Computed values

We ran r²SCAN on the (110) surface of Pt5Ga3 [Cmmm] and found that its surface energy is 1.21 J m-2.
We ran r²SCAN on the (010) facet of Cu2Be13Te14 [Pm, no. 6] (remark: may be polar) and found that its surface energy is 0.44 J m-2.
We ran r2SCAN+rVV10 on the (100) facet of AlAs7 [P2_13, no. 198] and found that its surface energy is 0.26 J m-2.
When the (112) facet of GeS2 [I-42d, no. 122] is calculated with r²SCAN, the surface energy is 0.45 J m-2.
We ran r2SCAN+rVV10 on the (0001) facet of Mg3H4O [P-3m1, no. 164] and found that its surface energy is 0.11 J m-2.
We ran r²SCAN on the (110) facet of Nb12GaGe3 [Fm-3, no. 202] and found that its surface energy is 2.07 J m-2.
When the (101) facet of Fe2WO6 [P4_2/mnm, no. 136] is calculated with r2SCAN+U, the surface energy is 1.05 J m-2.
When the (121) facet of GdBiFe2O6 [P2_1/m, no. 11] is calculated with r²SCAN, the surface energy is 1.09 J m-2.
When the (011) surface of InAlO3 [Pna21] is calculated with r²SCAN, the surface energy is 1.13 J m-2.
When the (1-20) facet of Ba3TeO6 [P-1, no. 2] is calculated with r²SCAN, the surface energy is 0.92 J m-2.
We ran r2SCAN+rVV10 on the (11-22) facet of KNaZn2As2 [P-3m1, no. 164] and found that its surface energy is 0.65 J m-2.
When the (110) facet of Ir2Pt6BeSi3 [P-4m2, no. 115] is calculated with r²SCAN, the surface energy is 2.18 J m-2.